| crystal | symmetry | system | functional | remark | result |
|---|---|---|---|---|---|
| Se-substitutional O in freestanding ML InSe | - | - | rev-vdW-DF2 | not checked against measurements | formation energy of the neutral defect relative to gas-phase O2 and solid Se -1.15 eV |
| ClF3 adsorbate on Si–CH3-functionalized α-cristobalite SiO2(101) (Si–CH3: 4.9 nm⁻²) | - | coverage 0.61 per nm², reacted: split into FCl (unbound), CH3F (with CH3 from the surface, unbound) and F (on Si), 2 Cl-F bonds opened | ωB97M-V//r2SCAN+rVV10 | not checked against measurements; other products may be lower | reactive adsorption energy from the gas (negative if exothermic) -5.35 eV |
| amorphous InGaZnO_x (In/Ga/Zn molar ratio 3/1/1) | - | Ga atom (bonded to 4 O; 3.16 Å from the defect) at interstitial H (charge +1; as a hydroxyl; nearest metals In at 2.6 Å, Zn at 2.7 Å, In at 2.7 Å, Ga at 2.7 Å and In at 2.8 Å) | r²SCAN | such values missed their lab check; a learned potential made the glass | ⁷¹Ga quadrupole coupling constant (C_Q) 17.9 MHz; electric field gradient asymmetry parameter 0.65 |
| decomposition of surface-bound HCN to surface-bound CH and N on Ir(111) with 3.9 coadsorbed C atoms per nm² | - | periodic surface cell of 1.03 square nanometres | optB88-vdW//rev-vdW-DF2 | not checked against measurements; the search may have missed a lower arrangement of the layer | ΔE_r (each adsorbed species calculated separately) -0.10 eV |
| bond cleavage in gaseous TaH2Cl3⁻ yielding TaHCl3⁻ and a neutral H atom | - | - | ωB97M-V//ωB97X-D3(BJ) | not checked against measurements | ΔE of dissociation at 0 K 2.70 eV |
| an isolated pair of neutral Al and Nb atoms | - | lowest electronic state found, head-on collision, by centre-of-mass energy | scalar-relativistic MP2 | not checked against measurements | internuclear separation at closest approach for E = 30 eV 1.287 angstrom; internuclear separation at closest approach for E = 100 eV 1.010 angstrom; internuclear separation at closest approach for E = 3000 eV 0.3367 angstrom |
| Zr-substituted perovskite CaTiO3 (4 Zr on Ti sites per 8 formula units) | - | 1 SQS cell, unstressed, sp. gr. P1, a_pc ≤ b_pc ≤ c_pc, monodomain, 0 K, const. strain | GGA-PBEsol | the same calculation in r2SCAN+rVV10 missed its lab check; the cell is polar, so this may be a frozen ferroelectric's response; r2SCAN+rVV10 overestimates undoped CaTiO3's permittivity | average total (electronic + ionic) dielectric constant 60.6; static dielectric constant ε_0 in the a direction 83.5; b-axis static k value 50.3; static relative permittivity along the c axis 47.9 |
| LuRuB2 | #62 | relaxed using the r2SCAN functional, b the shortest axis and c the longest | r²SCAN | - | Sharvin conductance per unit area through the (001) plane 0.328 ×10¹⁵ S/m²; Sharvin conductance per unit area through the (100) plane 0.336 ×10¹⁵ S/m²; Sharvin conductance per unit area through the (010) plane 0.363 ×10¹⁵ S/m²; Sharvin conductance per unit area through the (110) plane 0.348 ×10¹⁵ S/m²; Sharvin conductance per unit area through the (101) plane 0.331 ×10¹⁵ S/m²; Sharvin conductance per unit area through the (011) plane 0.354 ×10¹⁵ S/m² |